Simulation summary

NbIrPb intermetallic (F-43m) by DFT (PBEsol) => volume 20.3 Å³/atom
C10H8BCl2N2 (P-1) by rVV10 (remark: doubtful: the gap is so narrow that the bands may be crossed or inverted) => calculated band gap 0.10 eV